DFT results

reaction Rh(hfac)(CO)2* → Rh(CF3C(O)CC(CF3)O)(CO)2* + H* on Rh(100), hfac: hexafluoroacetylacetonate
functional: rev-vdW-DF2
C-H distance in the transition state (breaking bond): 1.62 Å
magnitude of the transition state's imaginary frequency (rigid slab): 853 cm-1
net Bader charge on the adsorbate in the transition state: -1.01 e
zero-point correction to the forward barrier: -0.16 eV

C (Fd-3m), B on C's site next to S on C's site, in its lowest form at each charge
functional: DD-r²SCAN
relaxation volume (charge 0): 9.4 Å³
slope of the formation energy with tensile biaxial strain in the (001) plane (charge 0, minimum over orientations): -594 meV/%
slope of the formation energy with tensile biaxial strain in the (001) plane (charge 0, maximum over orientations): -442 meV/%
slope of the formation energy with tensile strain under uniaxial stress along [110] (charge 0, minimum over orientations): -353 meV/%
slope of the formation energy with tensile strain under uniaxial stress along [110] (charge 0, maximum over orientations): -208 meV/%

α-cristobalite SiO2(101) slab with single (Q3) silanols at a coverage of 4.9 nm⁻², C atom (in a molecule with no bond to the surface; bonded to H, 2 C and Ru; C-C 1.41 to 1.42 Å, C-Ru 2.22 Å; one of 6 alike) of intact adsorbed (benzene)(1,3-cyclohexadiene)ruthenium, coverage = 0.61/nm2
functional: PBEsol ΔSCF on r²SCAN+rVV10 geometries
remark: not checked against measurements
core-level C 1s binding-energy shift (relative to C bonded to H, 2 C and Ru in gaseous Ru(C6H6)(chd), a mean over 6 such atoms): 0.02 eV

wurtzite-type Al0.86B0.14N(0001) capacitor with N-terminated TaN(111) electrodes at zero bias, film thickness 8 cation layers, ordered zigzag chains of the minor cation, B1-TaN constrained to the film's in-plane lattice, one domain
functional: r²SCAN+rVV10
remark: not checked against measurements; an electrode reconstructed; an interface reacted
out-of-plane electric field in the film (negative if it opposes the polarization): 4.2 MV/cm

gas-phase ligand exchange MoO2(acac)2 + BH3 → MoH(O)2(acac) + BH2OC(CH3)(CHC(CH3)(O)), acac: acetylacetonate
functional: PBE0-D3(BJ)//ωB97X-D3(BJ)
remark: not checked against measurements
reaction enthalpy at 298 K: -71.3 kJ/mol

4H-SiC, F_i-Mg_Si complex, 4H polytype, charge +1, C1 but nearly Cs symmetry, atom: the defect's F, with 1 C and 1 Mg as neighbours
functional: r2SCAN meta-GGA
remark: the ground state's spin is unsure
on-site force constant (stiffest axis, with all other atoms held): 40.0 eV/Å²
on-site force constant (middle axis, with all other atoms held): 3.35 eV/Å²
on-site force constant (softest axis, with all other atoms held): 1.79 eV/Å²

substitutional Mn (Ni site) at the (011) twin boundary of NiSi in the MnP structure, segregant areal density 3.01 nm^-2
functional: PBEsol + Landauer transport
remark: the same calculation in r2SCAN missed its lab check on pure metals' clean boundaries; the functionals differ widely on the added resistance; what a magnetic solute adds depends strongly on the functional; the functionals differ on the solute's moment; may not be converged
specific resistance added to the clean boundary's: 0.53 fΩ m²
specific resistance: 2.31 fΩ m²
mean electron reflection probability: 56.8 %
Landauer conductance per area: 0.2463 ×10¹⁵ S/m²

Hf atom dissolved interstitially in amorphous Si3N4, in charge state +4, EF = (E_VBM + E_CBM)/2, averaged over the most favourable site per cell
functional: PBEsol on r²SCAN geometries
remark: not checked against measurements; a learned potential made the glass; the guest binds to a flaw of the glass in some cells
solution energy (against bulk Hf): 2.17 eV
solution energy (against a free Hf atom): -4.89 eV